DFT results

Calculations on Sr2Ta2O7 [Cmcm] with r2SCAN+rVV10 yield a shear modulus of 77 GPa and a Young's modulus E of 195 GPa.

With DFT (r2SCAN), we obtain for AgPd2Hf [I4/mmm, #139] a shear modulus of 68 GPa and a Young's modulus E of 180 GPa.

With DFT (r2SCAN), we obtain for CdAc4P4Te [P3m1, #156] a shear modulus of 25 GPa and a Young's modulus E of 67 GPa.

Calculations on Cr12FeSi26 [I4/m] with DFT (r2SCAN) yield a shear modulus of 177 GPa and a Young's modulus E of 414 GPa.